* monoclinic Ca₄IrCu (C2/c), (001) surface plane, film thickness 10.6 Å: LDA (VWN) (remark: doubtful: it includes the strain energy of another functional's geometry) γ_surf 0.9 J/m2
* Ti₂AlC MAX phase: optB88-vdW density of states within about 0.4 eV of the Fermi energy 0.403 states/eV per atom
* chalcopyrite silver indium disulfide, substitutional Ti on the Ag site (Ti_Ag), on 1 of 8 sublattice sites: HSE (remark: doubtful: the moment doesn't fit the electron count, so bands are partly filled on this k-mesh) calculated max. energy gap near E_F 0.657 eV, calculated E_gap (HOMO-LUMO) 0.000 eV, total spin moment m_s of the cell 2.25 Bohr magnetons, largest on-site spin moment 1.551 Bohr magnetons [measured: undoped AgInS2 (chalcopyrite, I-42d): band gap = 1.9 eV (direct, at unspecified low temperature, electroreflectance)]
* tetragonal Ni₂GaSi (P4/mmm): MACE-MPA-0 (machine-learned potential) elastic constant C44 43.42 GPa, polycrystalline Poisson's ratio ν (Hill average) 0.401, longitudinal wave speed c_L in a polycrystal 5.073 km s⁻¹, S-wave velocity of the polycrystalline material 2.060 km s⁻¹, Debye temperature from elastic wave velocities 305.2 K
* SnGeSi14 (R3m), neutral Si vacancy (site 14 of 14), 48-atom cell, from the pure elements: mBEEF (remark: doubtful: it includes the strain energy of another functional's geometry) formation energy 2.2 eV
* rhombohedral La₆Rh₂CoAu (R3), substitutional Pd on the Rh site (Pd_Rh) (next to 1 Au and 6 La), on 1 of 8 sublattice sites: HSE density of states within about 0.4 eV of the Fermi energy 0.700 states/eV per atom
* orthorhombic RuFeIr₄ (Pmmm), neutral Ir monovacancy (V_Ir) (next to 1 Fe, 7 Ir and 4 Ru), cell size N_atoms = 36: r²SCAN average outward breathing displacement of the defect's nearest neighbours -0.028 Å, maximum host-atom displacement 0.053 Å
* monoclinic PtPdTe₂Se₂ (Pc), neutral Te-on-Se antisite (Te_Se) (next to 1 Pd, 2 Pt and 1 Te), 24-atom cell, μ_i = μ_i(pure element): r2SCAN+SOC (remark: doubtful: it includes the strain energy of another functional's geometry) formation energy 0.0 eV
* monoclinic In₃AlSb₄ (C2/m): GGA-PBEsol min. internuclear distance 2.842 Å
* RbKCl2F12 (R-3): DD-RSH-CAM calculated VBM–CBM gap 6.9 eV
* rutile tin(IV) oxide, substitutional Ru on the Sn site (Ru_Sn), on 1 of 8 sublattice sites: optB86b-vdW (remark: doubtful: it includes the strain energy of another functional's geometry) ΔE_sub 2.8 eV
* MgPd14In (P4/mmm), neutral Pd vacancy (site 2 of 5), 32-atom cell, from the pure elements: HSE (remark: doubtful: it includes the strain energy of another functional's geometry) formation energy 1.3 eV
* orthorhombic Ru₂NiAg (Cmmm): r2SCAN+rVV10 density of states within about 0.4 eV of the Fermi energy 1.332 states/eV per atom
* Ba2SrZn (P4mm), (110) surface, 11.4 Å film: GGA-PBEsol calculated VBM–CBM gap 0.0 eV
* orthorhombic LaFeSi₂ (Cmcm), (100) surface plane, film thickness 8.2 Å: GGA-PBEsol net magnetic moment μ 0.2 Bohr magnetons per atom
* monoclinic Ni₈Cu₃ (C2/m), (100) surface plane, film thickness 11.3 Å: MACE-MPA-0 (machine-learned potential) γ_surf 2.7 J/m2
* Cd3B2O6 (P-1), neutral Cd interstitial, 44-atom cell: HSE maximum host-atom displacement 0.671 Å
* trigonal Ca₃Cu₂Zn₂Sb₄ (P3̄m1), substitutional Ga on the Zn site (Ga_Zn), on 1 of 6 sublattice sites: GGA-PBEsol ΔE_sub 0.5 eV
* BeAg2SiTe4 (I-4): HLE17 (remark: doubtful) conduction-band effective mass 0.41 m₀
* orthorhombic Ti₃Ta₂NbGe₄ (Amm2): r²SCAN mean interatomic distance between niobium and its 4 nearest neighbouring atoms 2.681 Å
* triclinic Sn₅Ge₃Si₄ (P1): r²SCAN cell length a 4.210 Å, b lattice parameter 7.321 Å, lattice parameter c 11.18 Å
* hexagonal Nb₄AuSiC₂ (P6̄m2), neutral Si monovacancy (V_Si), cell size N_atoms = 32: r2SCAN-L density of states within about 0.4 eV of the Fermi energy 0.505 states/eV per atom
* monoclinic YAg₅Al₇ (C2): DFT-LDA density of states within about 0.4 eV of the Fermi energy 0.259 states/eV per atom
* tetragonal Hf₄MoPd (P4/mmm), substitutional Ta on the Hf site (Ta_Hf) (next to 9 Hf, 1 Mo and 4 Pd), on 1 of 16 sublattice sites: HSE (remark: doubtful: it includes the strain energy of another functional's geometry) ΔE_sub 0.4 eV